DFT results

At the r2SCAN level, the (114) surface of CaCrO₄ (space group I4₁/a) (NM calculation) shows an E_surf of 0.55 J m-2. At the r2SCAN level, the (0001) surface of Li4LaP2 (space group R-3m) shows an E_surf of 0.57 J m-2. At the r2SCAN level, the (101̄4) surface of Mg₂ScSbO₆ (space group R3) (remark: may be polar) shows an E_surf of 1.80 J m-2. At the r2SCAN+rVV10 level, the (221) surface of CsCl-type CaHg (space group Pm3̄m) shows an E_surf of 0.91 J m-2.